Computed values

According to HSE12, V2NiPt2Pd (Pmm2) has an electronic density of states near the Fermi level (within about 0.4 eV) of 0.490 states/eV per atom and an ω_max(Γ) of the simulation cell of 275.0 1/cm.
According to rev-vdW-DF2, ordered Ba0.25Ca0.75Al2 (P3m1) has an electronic density of states near the Fermi level (within about 0.4 eV) of 0.469 states/eV per atom.
According to r2SCAN+SOC, Pd5Sn7 (I4mm) has an electronic density of states near the Fermi level (within about 0.4 eV) of 0.357 states/eV per atom.
According to DFT (PBEsol), Zn2Y6Ga3Si (I4mm) has an electronic density of states near the Fermi level (within about 0.4 eV) of 0.544 states/eV per atom, a Voigt–Reuss–Hill shear modulus of 37.13 GPa, an E_VRH of 95.08 GPa, a single-crystal elastic constant C11 of 130.9 GPa, a single-crystal elastic constant C12 of 27.05 GPa and a single-crystal elastic constant C13 of 57.64 GPa.
At the LAK level, ordered Ca3Mg0.5Cd1.5Al (I4mm) shows an electronic density of states near the Fermi level (within about 0.4 eV) of 0.540 states/eV per atom.
According to r2SCAN meta-GGA, Nb4VCrC2N4 (Cm) has an electronic density of states near the Fermi level (within about 0.4 eV) of 0.372 states/eV per atom, an ω_max(Γ) of the simulation cell of 683.9 1/cm and a ΔE_mix vs. Amm2 Nb2VCN2 and Amm2 Nb2CrCN2 of -9.476 meV/atom.
At the vdW-DF-cx level, CrMo2Os6Si3 (Immm) shows an electronic density of states near the Fermi level (within about 0.4 eV) of 0.869 states/eV per atom.
According to r2SCAN+rVV10, SnPbSi2Te6 (P312) has an electronic density of states near the Fermi level (within about 0.4 eV) of 0.302 states/eV per atom and an ω_max(Γ) of the simulation cell of 467.9 1/cm.
At the DFT (PBEsol) level, ordered ZrHfSi0.25Ge0.75 (I4mm) (keeping the Zr4Ti4SiGe3 lattice) shows an electronic density of states near the Fermi level (within about 0.4 eV) of 0.593 states/eV per atom.
At the DFT (PBEsol) level, hcp Mg (P63/mmc) shows an electronic density of states near the Fermi level (within about 0.4 eV) of 0.381 states/eV per atom.
According to DFT (PBEsol), Sc2PN (P4/mmm) has an electronic density of states near the Fermi level (within about 0.4 eV) of 0.098 states/eV per atom and an ω_max(Γ) of the simulation cell of 468.5 1/cm.
According to GAM, ordered Hf0.5Zr2Ti0.5Sn (C2/m) has an electronic density of states near the Fermi level (within about 0.4 eV) of 1.284 states/eV per atom and a ΔE_mix vs. I4/mmm Zr5TiSn2 and I4/mmm Hf5TiSn2 of 1.160 meV/atom.